Calculations on high-temperature clinoenstatite (MgSiO3) (C2/c) (+1% biaxial strain in the (010) plane) with DFT-PBE yield a distance from oxygen to the furthest atom in its first coordination sphere of 1.695 angstrom and an out-of-plane strain ε_⊥ for the (010) orientation of -0.705 %. Calculations on Hf2TiVO8 (C2/m, monoclinic) (-2.4% biaxial strain in the (001) plane) with DFT-PBEsol yield a distance from oxygen to the furthest atom in its first coordination sphere of 2.077 angstrom and an out-of-plane strain ε_⊥ for the (001) orientation of 3.058 %. Calculations on Sn2PO4Cl (Ama2, orthorhombic) (-1.6% biaxial strain in the (001) plane) with DFT-PBEsol yield a distance from oxygen to the furthest atom in its first coordination sphere of 1.566 angstrom and an out-of-plane strain ε_⊥ for the (001) orientation of 1.087 %. With DFT-PBE, we obtain for Hf3ZrO8 (Amm2, orthorhombic) (+0.8% biaxial strain in the (001) plane) a distance from oxygen to the furthest atom in its first coordination sphere of 2.087 angstrom and an out-of-plane strain ε_⊥ for the (001) orientation of -0.310 %. Calculations on NaH4N3C3O4 (P-1, triclinic) (+1% uniaxial strain along [001]) with PBE+D3(BJ) yield a distance from oxygen to the furthest atom in its first coordination sphere of 1.260 angstrom and an average lateral strain of -0.326 %. With DFT (LDA), we obtain for columbite-type calcium metaniobate (+0.75% biaxial strain in the (001) plane) a distance from oxygen to the furthest atom in its first coordination sphere of 2.057 angstrom and an out-of-plane strain ε_⊥ for the (001) orientation of -0.554 %. With DFT-PBEsol, we obtain for y-yttrium disilicate (+1% uniaxial strain along [100]) a distance from oxygen to the furthest atom in its first coordination sphere of 1.691 angstrom and an average lateral strain of -0.299 %. With DFT-PBE, we obtain for CaCO3 (calcium carbonate) (Ama2, orthorhombic) (at 2.5 GPa) a distance from oxygen to the furthest atom in its first coordination sphere of 1.299 angstrom and a volumetric strain of -4.389 %. With DFT-PBEsol, we obtain for AgCuO (Cmcm, orthorhombic) (-1.5% biaxial strain in the (100) plane) a distance from oxygen to the furthest atom in its first coordination sphere of 1.820 angstrom and an out-of-plane strain ε_⊥ for the (100) orientation of 1.542 %. Calculations on Ta2O5 (tantalum pentoxide) (Pmm2, orthorhombic) (+3% uniaxial strain along [010]) with DFT-PBEsol yield a distance from oxygen to the furthest atom in its first coordination sphere of 2.130 angstrom and an average lateral strain of -0.564 %. With DFT-PBEsol, we obtain for CdCu3O4 (Pm, monoclinic) (at 10 GPa) a distance from oxygen to the furthest atom in its first coordination sphere of 2.161 angstrom and a volumetric strain of -6.945 %. Calculations on Al2TaNbO8 (Cm, monoclinic) (+2% uniaxial strain along [100]) with DFT-PBEsol yield a distance from oxygen to the furthest atom in its first coordination sphere of 2.000 angstrom and an average lateral strain of -0.633 %. Calculations on ZrGeSi2O8 (C2/m) (at 4 GPa) with DFT (r2SCAN) yield a distance from oxygen to the furthest atom in its first coordination sphere of 2.035 angstrom and a volumetric strain of -1.444 %. With DFT-PBE, we obtain for orthorhombic perovskite potassium niobate (-1% uniaxial strain along [100]) a distance from oxygen to the furthest atom in its first coordination sphere of 1.991 angstrom and an average lateral strain of 0.469 %. With DFT-PBEsol, we obtain for BaTiO3 (Amm2) (+1.2% biaxial strain in the (001) plane) a distance from oxygen to the furthest atom in its first coordination sphere of 2.011 angstrom and an out-of-plane strain ε_⊥ for the (001) orientation of -0.563 %. Calculations on Ga3AsP2O12 (C2, monoclinic) (+1.6% biaxial strain in the (100) plane) with DFT (r2SCAN) yield a distance from oxygen to the furthest atom in its first coordination sphere of 1.837 angstrom and an out-of-plane strain ε_⊥ for the (100) orientation of -1.198 %.